compound; space group; functional; bulk modulus [GPa]
Mg3Ga2S6; R3, no. 146; r2SCAN; 42
UPS; P4/nmm; r2SCAN; 93
BaP10; Cmc21, no. 36; r2SCAN; 30
Ca2Au7Zn; P-4m2; r2SCAN; 93
Heusler ScPd2In; -; r2SCAN; 133
CuScTe2; R3m, no. 160; r2SCAN+rVV10; 63
MgMn2Pd5; I4/mmm, no. 139; r2SCAN; 140
Mg3Rh3Sn; R-3m, no. 166; r2SCAN; 120
CaIrAs; Cmcm; r2SCAN; 110
V5RuGa2; P-4m2, no. 115; r2SCAN; 203
SrMg2Ag2In; P-3m1, no. 164; r2SCAN; 41
LaRh6SiAs3; P-6m2; r2SCAN; 195
Li3US4; I4/mmm; r2SCAN; 53
VMn2Al5; I4/mmm, no. 139; r2SCAN; 109
Nb5GeB2; I4/mcm; r2SCAN; 221
C8H5NO8U; C2/c, no. 15; r2SCAN+rVV10; 29
Sr5Ca3Te8; R-3m, no. 166; r2SCAN+rVV10; 38
Al2TiCl8; C2/c, no. 15; r2SCAN+U+rVV10; 12
KCuPuS3; Cmcm, no. 63; r2SCAN; 35
Rb2Sn2O3; R-3m, no. 166; r2SCAN; 30
Fe6AlSi5; Immm, no. 71; r2SCAN; 268
CoTeO4; P21/c, no. 14; r2SCAN+U; 160
ZrNiAl; P-62m, no. 189; r2SCAN; 148
Pd2Al13; P-1, no. 2; r2SCAN; 107